DFT results

r²SCAN + T-matrix and Boltzmann transport predicts that a Li dopant on a Ga site in AsGa (1×10²⁰ cm⁻³ of defects in the -2 charge state, neglecting phonon-carrier scattering) (remark: this method missed its lab check on dopants that give free carriers; the defect's scattering is probably a little low; the change in the bonds probably reaches beyond the atoms calculated) has a loss of lattice thermal conductivity (LTC) at room temperature of 43 % and a 300 K thermal resistivity rise due to defects of 18 m K/kW.

rev-vdW-DF2 predicts that the CH₃* adlayer on ε-TaN(101̄1) (N termination) (surface cell area 1.12 nm²) (remark: not checked against measurements) has an average binding energy per adsorbate at 0.9 per nm², with negative meaning bound of -2.75 eV, an average binding energy per adsorbate at 3.6 per nm², with negative meaning bound of -2.78 eV, an average binding energy per adsorbate at 5.4 per nm², with negative meaning bound of -2.62 eV, an average binding energy per adsorbate at 7.1 per nm², with negative meaning bound of -2.52 eV, an average binding energy per adsorbate at 8.9 per nm², with negative meaning bound of -2.27 eV and an average binding energy per adsorbate at 10.7 per nm², with negative meaning bound of -2.07 eV.

DFT-r2SCAN predicts that an O atom (bonded to 5 Zn; 3.41 Å from the defect) at interstitial H (charge +1; as a hydroxyl; nearest metals Zn at 2.5 Å, In at 2.6 Å, Zn at 2.6 Å, Ga at 2.7 Å and Zn at 2.9 Å) in low-density a-InGaZnO₄ model with ρ = 5.53 g·cm⁻³ (remark: not checked against measurements; a learned potential made the glass; the structure isn't a minimum in HSE06; includes a lasting rearrangement of the glass; without the cell's charged background, about 0.2 eV higher per unit of positive charge; with the core hole its sign may differ) has an initial-state O 1s binding energy relative to the average for oxygen in the defect-free film of 0.47 eV and an initial-state O 1s core-level binding energy shift relative to the same atom in the defect-free structure of 0.08 eV.

ωB97M-V//ωB97X-D3(BJ) predicts that the gas-phase dissociation ZnH(tBu)⁺ → Zn(tBu) + H⁺ (remark: not checked against measurements) has a ΔE of dissociation at 0 K of 8.69 eV.

DFT-HSE06 gives wz-AlN with In on 8.33% of all cation sites, ordered into alternate cation layers along c (relaxed lattice, Al₄₄In₄N₄₈ simulation cell, single ferroelectric domain) (remark: not checked against measurements) a second-order elastic constant C11 of 385 GPa, a second-order elastic constant C12 of 137 GPa, a second-order elastic constant C13 of 108 GPa, a second-order elastic constant C33 of 373 GPa and a second-order elastic constant C44 of 113 GPa.

ωB97M-V//ωB97X-D3(BJ) gives gaseous ZrCl2Br2 (name: dibromodichlorozirconium) a Zr 4d character of the excess-electron orbital in the relaxed anion of 70 %, a Br 4p character of the excess-electron orbital in the relaxed anion of 9 %, a Cl 3p character of the excess-electron orbital in the relaxed anion of 7 %, a Zr 5s character of the excess-electron orbital in the relaxed anion of 5 %, a contribution from outside the free atoms' occupied shells to the extra electron's orbital in the optimised anion of 8 % and a r.m.s. radius of the attached electron's orbital in the geometry-optimised anion of 1.7 Å.

RPBE ΔSCF on r²SCAN+rVV10 geometries predicts that a Cl atom (bonded to Ta) of intact adsorbed TaCl5 on bare Ir(111) slab (at a coverage of 0.98/nm²) (remark: its lab check passed, but had no case like this; a charge-transfer final state, so the main line may lie higher) has a binding energy of the Cl 2p3/2 photoemission line (zero at the Fermi level, calibrated using one measured line) of 197.99 eV.

r²SCAN + T-matrix and Boltzmann transport gives Li on Si's site in 3C-SiC (space group F-43m) (neutral, 3 unpaired electrons) (remark: this method missed its lab check; leaves out scattering by the defect's spin or reorientation; may not be converged in the phonon mesh; the change in the bonds probably reaches beyond the atoms calculated) a κL at room temperature with 1 × 10¹⁷ defects/cm³ of 504 W/(m K), a lattice component of the thermal conductivity at room temperature with 1 × 10¹⁸ defects per cm³ of 493 W/(m K), a lattice thermal conductivity at room temperature for a defect concentration of 1 × 10¹⁹ cm⁻³ of 417 W/(m K) and a kph (300 K, defect conc. 1e20 cm⁻³) of 235 W/(m K).

harmonic transition-state theory on optB88-vdW//rev-vdW-DF2 gives the surface step Ru(C₆H₆)(ads) → Ru(ads) + C₆H₆(ads) on RuAl(100) with Al termination (remark: the same calculation in rev-vdW-DF2 missed its lab check on barriers; only an estimate, as no saddle converged) a base-10 logarithm of the forward reaction rate constant in s⁻¹ at 200 °C of -7.3, a base-10 logarithm of the forward reaction rate constant in s⁻¹ at 300 °C of -3.8, a base-10 logarithm of the forward reaction rate constant in s⁻¹ at 400 °C of -1.3 and a log₁₀(k_−1/s⁻¹), reverse step, per site with θ = 1 for each reacting adsorbate, T = 300 °C of 5.5.

PBEsol (partly with r²SCAN force constants) + T-matrix and Boltzmann transport predicts that the Cr interstitial in cubic AsB (neutral charge state, defect density 1×10²⁰ cm⁻³) (remark: the same calculation in r2SCAN missed its lab check; from a small supercell, whose images affect the defect strongly) has a phonon thermal conductivity at 200 K of 174 W/(m K), a phonon thermal conductivity at 400 K of 94.6 W/(m K) and a phonon thermal conductivity at 600 K of 72.1 W/(m K).

RPBE//rev-vdW-DF2 gives the reaction Si3H8* → SiH3SiHSiH3* + H* on Si-terminated CoSi2(111) precovered with 6.3 CH2CHCH2 per nm² (1.12 nm² cell) (remark: the surface itself rearranges; the search may have missed a lower arrangement of the layer; the barrier may be too low, as DFT didn't follow the whole path; the reactant is unbound in this method, so this means little) an activation energy from the adsorbed reactant of 2.84 eV.

HSE06 on r²SCAN geometries gives an In atom (with a share of the trapped electrons; neighbours O at 2.13, 2.18, 2.18 and 2.45 Å; nearest metal In at 2.80 Å; 5.24 Å from the defect) at interstitial H (charge -1; as a hydroxyl; nearest metals In at 2.6 Å, In at 2.6 Å, Zn at 2.7 Å, In at 2.7 Å and Zn at 2.7 Å) in a-InZnO (In:Zn = 1:1) (remark: such values missed their lab check, which had only other elements; a learned potential made the glass; the structure isn't a minimum in HSE06; it may ionize in a larger cell; metals trap two of the electrons, and in HSE06 such forms are almost never as stable as charge +1; includes a lasting rearrangement of the glass) a ¹¹⁵In NQCC (C_Q) of -261 MHz and an EFG asymmetry parameter η of 0.35.

DFT-r2SCAN predicts that an O atom (bonded to 2 Ga and 2 Zn; 3.26 Å from the defect) at interstitial H (charge -1; as a hydroxyl; nearest metals Ga at 2.3 Å, Zn at 2.4 Å, Zn at 2.7 Å, Zn at 2.8 Å and In at 3.0 Å) in a-In–Ga–Zn–O with cation ratio In:Ga:Zn = 1:3:6 (remark: not checked against measurements; a learned potential made the glass; metals trap two of the electrons, and in HSE06 such forms are almost never as stable as charge +1; without the cell's charged background, about 0.2 eV higher per unit of positive charge; with the core hole its sign may differ) has an initial-state O 1s binding energy relative to the average for oxygen in the defect-free film of 0.52 eV and an initial-state O 1s core-level binding energy shift relative to the same atom in the defect-free structure of 0.04 eV.

CCSD(T)//ωB97X-D3(BJ) predicts that the H-loss channel forming MoH₂⁻ in DEA to gaseous MoH₃ (remark: not checked against measurements) has a thermodynamic threshold energy at 0 K of 1.34 eV.

ωB97M-V//ωB97X-D3(BJ) gives the gas-phase reaction e + NbF₅(AsH₃) → AsH₃⁺ + NbF₅ + 2e (remark: not checked against measurements) a thermodynamic threshold energy at 0 K of 10.08 eV.

HSE06 (relaxed in HSE06) predicts that vacant O site in amorphous In–Ga–Zn oxide (In:Ga:Zn = 2:1:2) (number of atoms: 161, sample index: 1, Fermi level: CBM, reference: ½O₂) (remark: a learned potential made the glass; not checked against measurements) has a minimum formation energy among the sites for charge +2 of 1.77 eV and a minimum formation energy among the sites for charge 0 of 2.65 eV.

DFT-r2SCAN predicts that a Ge dopant on a Si site next to an Al dopant on a Si site in α-quartz O₂Si (space group P3₂21) (charge -1, atom: Al with 4 O at 1.73 to 1.74 Å, part of the defect) has a ground-state q_Bader(Al) of 2.50 e.

optB88-vdW//rev-vdW-DF2 gives O₂(ads) → 2 O(ads) on Ru(101̄5) covered with 5.9 C₂H₅ nm⁻² (surface cell area 1.35 nm²) (remark: the same calculation in rev-vdW-DF2 missed its lab check on clean surfaces' barriers; it may split as it lands; the layer has a lower arrangement that the search missed; the layer rearranges into a higher form than its reference, and a lower one may exist; the search may have missed a lower arrangement of the layer) an activation energy from the adsorbed reactant of 0.09 eV.

RPBE + transition-state theory with r²SCAN vibrations gives the Au adatom on Au-terminated fluorite AuAl2(100) (non-reconstructed surface, lowest-γ termination) (remark: the same calculation in r2SCAN missed its lab check on pure metals' adatoms; its lowest form is Al vacancy plus Al adatom plus Au adatom; this ideal face wouldn't be stable in equilibrium) a log10 of the defect diffusion coefficient in cm²/s at 300 °C of -10.1.

DFT (LDA) gives perovskite (SrTiO₃)_4 containing 1 substitutional Ba at Sr positions ((111) film at 0% biaxial strain, space group Pm, pseudocubic axes a ≤ b ≤ c, single domain at 0 K and fixed strain) (remark: the same calculation in r2SCAN+rVV10 missed its lab check; a very soft mode makes the permittivity uncertain normal to the film; for one orientation of the dopants; the cell is polar, so this may be a frozen ferroelectric's response; its symmetry isn't settled; omits the quantum motion that keeps real SrTiO3 non-polar) an avg. static dielectric constant κ of 443, an out-of-plane static dielectric constant of 493, a total (electronic + ionic) dielectric constant along a of 600, a static dielectric tensor component εbb of 362 and a c-axis static dielectric constant of 362.

r²SCAN+rVV10 gives tetragonal Hf₀.₅Zr₀.₅O₂ (P42/nmc) whose cation sites are 3.12% Al and 3.12% Y and whose O sites are 1.56% vacant for charge compensation (stress-free, Hf₁₅Zr₁₅AlYO₆₃ SQS supercell, one configuration) an effective coordination number around Y of 7.8, an average bond distance of Y to its bonded neighbors of 2.321 Å, an effective coordination number around O of 3.2 and an average bond distance of O to its bonded neighbors of 2.127 Å.

ωB97X-D3(BJ) gives the gas-phase protolysis AlF3 + HCOOH → Al(HCOO)F2 + HF a reacting Al-F bond length in reactant 1 of 1.64 Å, a Mayer's bond order for the reacting aluminum-fluorine bond in the first-listed reactant of 1.15, an Al partial charge in the first reactant (Hirshfeld scheme) of 0.86 e, a bond distance d(H–O) (reactant 2, reacting bond) of 0.97 Å and a BO_Mayer(H–O) of the reacting bond in reactant 2 of 0.95.

r²SCAN molecular dynamics gives the recoil ejection of GeH2 from the surface of (100)-oriented Si₀.₅Ge₀.₅ (2×1 reconstruction, starting termination of one H per dimer atom, subsequent HCl uptake of 4.9 nm⁻²) (kick along the outward normal to the group GeH2 as a whole, which has 1 Ge-Si and 1 Ge-Ge bonds to the surface and whose Ge lies 3.36 Å below the highest atom, 1.22 nm² cell at 0 K, one trajectory after a recoil of 5.831 eV) a magnetic moment summed over the atomic spheres of the GeH₂ at 241.94 fs of 0.00 Bohr magnetons, a magnetic moment summed over the atomic spheres of the GeH₂ at 303.91 fs of 0.00 Bohr magnetons, a magnetic moment summed over the atomic spheres of the GeH₂ at 371.77 fs of 0.00 Bohr magnetons, a magnetic moment summed over the atomic spheres of the GeH₂ at 445.34 fs of 0.00 Bohr magnetons and a magnetic moment summed over the atomic spheres of the GeH₂ at 515.44 fs of 0.00 Bohr magnetons.

transition-state theory on rev-vdW-DF2//r²SCAN+rVV10 gives the reaction N-H* + Ru(tmm)(CO)3 → N-Ru(CO)3(tmm·H)* (Ru(tmm)(CO)3 = tricarbonyl(trimethylenemethane)ruthenium) at a full inhibitor layer of methanesulfonic acid (bound by MeSO3H + NH2* → CH3SO3* + NH3; 3.4 per nm²) on a-Si₃N₄ slab terminated by NH₂ (4.3 nm⁻²) and NH (4.3 nm⁻²) (cell footprint 1.16 nm², gas pressure set to 10 Pa) (remark: not checked against measurements; a higher saddle may lie on the way; from a constrained structure, not a true saddle; its edge-sharing tetrahedra may be unusually reactive; one patch of a glass that a learned potential made; the slab has a lower form; the true top may be higher; with estimated vibrations) a lg(k/s⁻¹) for the reaction starting from the adsorbed state, 250 °C of -15.8.